- monoclinic Zr2FeSi2 (space group C2/m, monoclinic), neutral carbon in an interstitial position, 30-atom supercell, elemental reference states: PBEsol E_f 0.76 eV